DFT results

Q: What does r2SCAN on HSE06 geometries give for C on N's site next to Zr on Al's site in wurtzite AlN in P63mc (charge +1, spin 1/2, about C3v symmetry, nucleus: Al with 4 N at 1.89 Å, 4.26 Å from the atom with the most spin, mean of 6 alike)?
A: The quadrupole coupling eQVzz/h of ²⁷Al is 1.09 MHz and the net spin on the atom (in its Voronoi cell) is 0.002 electrons.

Task: estimate the DD-PBE0 on HSE06 geometries result for C on Al's site next to La on Al's site in α-Al2O3 in R-3c (charge 0, spin 1/2, about C1 symmetry, nucleus: Al with 6 O at 1.83 to 1.98 Å, 2.67 Å from the atom with the most spin).
Answer: quadrupole coupling eQVzz/h of ²⁷Al 1.27 MHz and net spin on the atom (in its Voronoi cell) 0.008 electrons